- NbRuIrCu in Pmmm: vdW-DF3-opt2 electronic DOS in a window of about ±0.2 eV centered on the Fermi energy 0.906 states/eV per atom, mean Fermi speed 2.934 10⁵ m/s
- ReMn₂Ga in Fm3̄m: GGA-PBEsol electronic DOS in a window of about ±0.2 eV centered on the Fermi energy 0.665 states/eV per atom, mean Fermi speed 2.588 10⁵ m/s, isotropic shear modulus μ (Hill approximation) 117.8 GPa, isotropic Young's modulus in the Voigt–Reuss–Hill (VRH) scheme 310.3 GPa, single-crystal elastic constant C11 406.6 GPa, single-crystal elastic constant C12 220.8 GPa
- Mg₆NPSb₂ in Fm3̄m: SevenNet-l3i5 (machine-learned potential) lowest zone-centre optic mode frequency (negative when imaginary) -67.43 cm^-1
- Mg₂AuAg in Fm3̄m: WC electronic DOS in a window of about ±0.2 eV centered on the Fermi energy 0.271 states/eV per atom, mean Fermi speed 12.71 10⁵ m/s
- AlB2-type scandium diboride: r²SCAN calculated bandgap 0.00 eV; vs lab value: band gap 0 eV (a metal, no gap)
- Sr₂AlVO₆ in Fm3̄m: GGA-PBEsol (remark: doubtful) directionally averaged hole effective mass (harmonic mean) 1.055 m₀
- NiAuBi₃ in P2₁/m, sheared by +4.5% between the [010] and [001] axes: r²SCAN (remark: without LO-TO splitting) highest optical phonon frequency at Γ 205 cm^-1
- Ti3GeO8 in Pmmm: r2SCANh calculated smallest valence-to-conduction band gap at the same k-point 2.756 eV